According to DFT-r2SCAN, orthorhombic FeMnP in Pnma has a percent change in lattice parameter a per 1% change in volume of 0.49, a relative change in lattice constant b (%) for a volume expansion of 1% of 0.34 and a linear strain along c (%) per 1% increase in volume of 0.17.

At the DFT-r2SCAN level, Ca2MgC3O9 in P31c shows a root-mean-square displacement of oxygen along the c axis at 298 K of 0.130 angstrom and a root mean square atomic displacement (O, ⊥ c, 298 K) of 0.104 angstrom.